Computed values

At the r2SCAN+rVV10 level, Sc-substituted polar orthorhombic HfO2 with Sc on 6.25% of cation sites and 1.56% of the O sites vacant to compensate it ((001)-oriented film at +1% epitaxial strain, biaxial, one Hf30Sc2O63 special quasirandom structure, uniform switching through the Pbcm phase, oxygen ions passing through the cation planes) shows a mean anion displacement relative to the cations of 0.708 Å and a path-averaged effective charge of an anion of -2.06 e.

At the r2SCAN+rVV10 level, polar orthorhombic (Pca21) Hf0.5Zr0.5O2 with Ba on 3.12% of the cation sites and compensating vacancies on 1.56% of the O sites ((001) film at -2% biaxial strain, one quasi-random Zr16Hf15BaO63 cell, uniform polarization reversal with the polar and spacer layers swapping roles) shows a mean anion displacement relative to the cations of 0.569 Å and a path-averaged effective charge of an anion of -2.03 e.

According to r2SCAN+rVV10, La-substituted polar orthorhombic ZrO2 with La on 6.25% of cation sites and 1.56% of the O sites vacant to compensate it ((001) thin film, in-plane biaxial strain -3%, one Zr30La2O63 quasirandom supercell, homogeneous ferroelectric switching along the polar/spacer layer-exchange path) has a mean anion displacement relative to the cations of 0.593 Å and a path-averaged effective charge of an anion of -2.07 e.

At the r2SCAN+rVV10 level, Lu-substituted polar orthorhombic Hf0.5Zr0.5O2 with Lu on 6.25% of cation sites and 1.56% of the O sites vacant to compensate it ((001)-oriented film at 0% epitaxial strain, biaxial, one Hf15Zr15Lu2O63 special quasirandom structure, uniform switching through the Pbcm phase, oxygen ions passing through the cation planes) shows a mean anion displacement relative to the cations of 0.705 Å and a path-averaged effective charge of an anion of -2.02 e.

According to r2SCAN+rVV10, polar orthorhombic (Pca21) HfO2 with Sr on 6.25% of the cation sites and compensating vacancies on 3.12% of the O sites ((111) film at -2% biaxial strain, one quasi-random Hf30Sr2O62 cell, uniform polarization reversal with the polar and spacer layers swapping roles) has a mean anion displacement relative to the cations of 0.524 Å and a path-averaged effective charge of an anion of -1.96 e.

According to r2SCAN+rVV10, the polar o-phase of Hf0.5Zr0.5O2 (Pca2₁) (+2% biaxially strained (011) film, disorder represented by a single Hf16Zr16O64 SQS, concerted polarization flip along the tetragonal pathway) (remark: the tetragonal structure is distorted) has a mean anion displacement relative to the cations of 0.534 Å and a path-averaged effective charge of an anion of -1.93 e.

At the r2SCAN+rVV10 level, wurtzite AlN alloyed with Ca and Si at 16.7% and 16.7% of the cation sites, respectively ((0001) film, -1% biaxial strain, Al32Ca8Si8N48 SQS cell, homogeneous polarization switching via the h-BN-like structure) shows a mean anion displacement relative to the cations of 1.217 Å and a path-averaged effective charge of an anion of -2.97 e.